Within r²SCAN+rVV10, wurtzite-type Al0.67Sc0.33N with calcium substituted on 8.33% and titanium on 8.33% of the cation sites (zero stress, single Al24Sc16Ti4Ca4N48 SQS, monodomain state) is found to have an unrelaxed-ion elastic constant C33 of 331 GPa.